First-principles data

## Sc$_{2}$Zr$_{2}$Rh$_{3}$ (R$\bar{3}$m, no. 166)
r²SCAN results
magnitude of the Zr quadrupole coupling constant: 26.0 MHz
highest Zr NQR frequency: 7.79 MHz

## Sc$_{4}$NiPdCu$_{2}$ (R$\bar{3}$m, no. 166)
r²SCAN results
ε$_{2}$^inter(0.5 eV): 47
ε$_{2}$^inter(0.75 eV): 16
ε$_{2}$^inter(1 eV): 12
ε$_{2}$^inter(1.25 eV): 6.1
ε$_{2}$^inter(1.5 eV): 5.0
ε$_{2}$^inter(2 eV): 6.6

## La$_{5}$Ge$_{2}$Se$_{2}$ (Cmce, no. 64)
r2SCAN+rVV10 results
atomic volume: 28 Å3/atom

## Ba$_{3}$SiF (C2/m, no. 12)
r2SCAN+rVV10 results
Bader volume averaged over Ba sites: 41.9 Å3
Bader volume averaged over Si sites: 39.9 Å3
Bader volume averaged over F sites: 17.0 Å3

## FeNi$_{3}$ (C2/m, no. 12)
r²SCAN results
ρλ product along the least favorable axis: 9.54 ×10⁻¹⁶ Ω m²
transport spin polarisation: 55 %

## Rb$_{3}$Cd$_{2}$MnBr$_{9}$ (P$\bar{3}$m1, no. 164)
HSE06 results
calculated minimum direct energy gap: 2.41 eV

## SrSi$_{2}$O$_{5}$ (Cmce, no. 64)
r2SCAN + spin-orbit coupling results
valence-band spin splitting: 0.00 meV
spin-splitting parameter α of the valence band: 0.00 eV Å
CB spin splitting: 0.00 meV
conduction-band spin-splitting coefficient α: 0.00 eV Å

## KTc$_{2}$O$_{2}$F$_{9}$ (P2/c, no. 13)
r2SCAN+rVV10 results
intralayer electron effective mass: 16 mₑ
electron DOS effective mass: 7.7 mₑ
conduction band effective density of states N$_{c}$ at 300 K: 5.4e+20 cm^-3
splitting between the lowest CB and the next like-spin CB: 0.00 eV
energy separation to the opposite-spin conduction band minimum: 0.25 eV
m$_{h}$*: 15 mₑ

## ScFeP (P2$_{1}$/m, no. 11)
r²SCAN results
atomic volume: 14 Å3/atom

## Sr$_{4}$OF$_{6}$ (P4$_{2}$/nmc, no. 137)
HSE06 results
calculated band gap: 5.5 eV

## K2CuSbCl6 (P1)
r2SCAN+rVV10 results
Sb 5p orbital occupancy per atom: 2.0
Cl 3p orbital occupancy per atom: 5.6
normalized first moment of the occupied Cl 3p projected density of states about the VBM: -3.65 eV

## Zn$_{11}$Ga$_{17}$Al (Cm, no. 8)
r²SCAN results
Zn 3d orbital occupancy per atom: 9.9
occupied Zn 3d band centre relative to E$_{F}$: -7.89 eV
Ga 4s orbital occupancy per atom: 1.4
occupied Ga 4s band centre relative to E$_{F}$: -5.76 eV
Ga 4p orbital occupancy per atom: 2.3
occupied Ga 4p band centre relative to E$_{F}$: -4.19 eV